PbOs [P213]; PBE; energy of formation: 1.21 eV per atom
Sb3GaPAs3 [Pmm2]; LDA; energy of formation: 0.02 eV per atom